(0001) surface of graphite, one impact of a neutral 5 eV Ar atom, incident at 60° from the normal, on a line that passes 1.80 Å from C at the top and 0.95 Å from C at the top, slab at 0 K by r²SCAN molecular dynamics (remark: not checked against measurements; one trajectory, not a mean) -> number of ruptured substrate bonds in the final configuration 0.00
bare (110) face of W, one impact of a neutral 25 eV Cl atom, incident along the normal, on a line that passes 0.87 Å from W at the top and 0.84 Å from W 2.1 Å below the top, slab at 0 K by r²SCAN molecular dynamics (remark: not checked against measurements; one trajectory, not a mean) -> number of ruptured substrate bonds in the final configuration 0.00
bare (111) face of Pt, one impact of a neutral 6.8 eV Xe atom, incident at 45° from the normal, on a line that passes 1.31 Å from Pt at the top and 1.61 Å from Pt at the top, slab at 0 K by r²SCAN molecular dynamics (remark: not checked against measurements; one trajectory, not a mean) -> number of ruptured substrate bonds in the final configuration 0.00
1L-MoS2, one impact of a neutral 25 eV Ar atom, incident along the normal, on a line that passes 0.98 Å from S at the top and 1.12 Å from Mo 1.6 Å below the top, slab at 0 K by r²SCAN molecular dynamics (remark: not checked against measurements; a longer run might end differently; one trajectory, not a mean) -> number of ruptured substrate bonds in the final configuration 0.00
bare Si(100), with buckled dimers (p(2×2)), one impact of a neutral 25 eV Ar atom, incident along the normal, aimed at a point 0.1 Å from the highest Si atom, on a line that passes 0.10 Å from Si at the top and 1.82 Å from Si 1.4 Å below the top, slab at 0 K by r²SCAN molecular dynamics (remark: not checked against measurements; one trajectory, not a mean) -> number of the slab's bonds left broken (between the atoms that remain, after relaxing) 4, number of new bonds in the slab (between the atoms that remain, after relaxing) 8